Calculated properties

r2SCAN+rVV10 gives one HF molecule in normal-density amorphous SiO₂ generated by bond switching (site of lowest insertion energy in one supercell, nearest atom of the unperturbed glass 2.7 Å from its center, tightest contact H–O 1.76 Å, thermal motion neglected) (remark: the glass is a bond-switching model) a molecular Bader charge of -0.04 e, a molecular bond length of 0.949 angstrom, a maximum host-atom displacement of 0.12 angstrom and a host strain energy of 0.06 eV. r2SCAN+rVV10 predicts that S diffusion along the coincidence interface of Ir(111) with two sheets of graphene (graphene strained by -0.5% and -0.5% to fit a 13:16 surface-cell match at 13.9° rotation) (remark: the same calculation in r2SCAN missed its lab check; an idealized interface) has a relative energy of substitutional S, referenced to the most stable S state there of 1.15 eV and a relative stability of the S interstitial/interstitialcy (energy above the lowest-energy S state there) of 0.00 eV. r2SCAN molecular dynamics predicts that the recoil ejection of Cl from the surface of monolayer MoS₂ with Cl substituting for S at 1.4 per nm² (single trajectory, topmost Cl bonded to 3 Mo atoms of the slab and given 3.066 eV of kinetic energy along the outward normal, 1.40 nm² supercell, T = 0 K) (remark: the fragment may still share charge with the slab where its flight was stopped) has a largest force drawing Cl back toward the surface of 1.41 eV/Å, a Cl rise at F_max of 0.48 angstrom, a polar ejection angle θ as the Cl clears the surface of 10 degrees, a lateral translational energy of Cl upon detachment from the surface of 0.02 eV, a substrate kinetic energy as the chlorine atom escapes from the surface of 0.24 eV and a max. displacement in the slab as the Cl gets clear of 0.22 angstrom. harmonic transition-state theory on optB88-vdW//rev-vdW-DF2 predicts that loss of NH₂ from Mo(N(CH₃)₂)4(NH₂)* to give Mo(N(CH₃)₂)4* + NH₂* on Mo/N-terminated β-Mo₂N(001) (remark: the same calculation in rev-vdW-DF2 missed its lab check on barriers) has a 200 °C forward rate constant, log10(k/s⁻¹) of 4.1, a 300 °C forward rate constant, log10(k/s⁻¹) of 5.7, a 400 °C forward rate constant, log10(k/s⁻¹) of 6.9 and a 300 °C reverse rate constant per site at unit coverages, log10(k/s⁻¹) of 5.8.